## trigonal ZnBe3Te4 (#156)
DD-RSH-CAM with spin-orbit coupling results
computed band gap E_g: 2.3 eV

## GdIn17As6TeSe35 (P1)
r2SCAN+rVV10 results
computed band gap E_g: 1.1 eV